{"formula": "Li4Cu3S4", "sg": "P3m1", "xc": "r2SCAN", "formation energy from the elements [eV atom⁻¹]": -0.8}